Calculated properties

the reaction Si(OH)2F-SiH3 + OH⁻ (Si-Si cleavage, aqueous, Si cluster model) (microsolvated by 3 extra waters, 1 mol/L etchant, associative route) was studied in ωB97M-V/SMD//B3LYP-D4 (remark: this method missed its lab check), where its activation free energy at 25 °C (largest rise from the reactants or any earlier minimum) equals 47.0 kJ/mol, its log10 of the reaction rate per bond in 1/s from the Eyring equation at 25 °C with 1 M etchant equals 4.6 and its log10 of the dilute-limit bimolecular TST rate constant per bond in M⁻¹ s⁻¹ at 25 °C equals 8.6.
Within LC-ωPBE-D3(BJ)/SMD//B3LYP-D4, the aqueous oxidation of the Si-Si bond of SiH2-SiH2 in the ring SiH2(SiH2)3 (a cluster model of amorphous silicon) by H2O2 (3 further explicit waters, etchant at 1 mol/L, one-step oxidation) (remark: this method missed its lab check) is found to have an activation free energy at 25 °C (largest rise from the reactants or any earlier minimum) of 137.2 kJ/mol and a log10 of the reaction rate per bond in 1/s from the Eyring equation at 25 °C with 1 M etchant of -11.2.
Within r²SCAN-D4/SMD//B3LYP-D4, Ge-Si bond breaking by OH⁻(aq) in SiGe modeled as a Ge(GeH3)(SiH3)(OH)-SiH3 cluster (plus 3 explicit H2O, etchant conc. 1 M, proceeding directly with no adduct on a path other than the lowest found) (remark: this method missed its lab check; rough, as a constrained structure stands in for a saddle; ωB97M-V's barriers for Ge and SiGe are far above those from measured etch rates) is found to have an activation free energy at 25 °C (largest rise from the reactants or any earlier minimum) of 92.7 kJ/mol.
hydrolysis of Si(OSiH3)(OH)2–OSiH3 (a cluster mimicking SiO2) at the Si–O bond promoted by HF(aq) (microsolvated by 3 extra waters, 1 mol/L etchant, associative route) was studied in LC-ωPBE-D3(BJ)/SMD//B3LYP-D4 (remark: this method missed its lab check), where its activation free energy at 25 °C (largest rise from the reactants or any earlier minimum) equals 89.0 kJ/mol and its log10 of the reaction rate per bond in 1/s from the Eyring equation at 25 °C with 1 M etchant equals -2.8.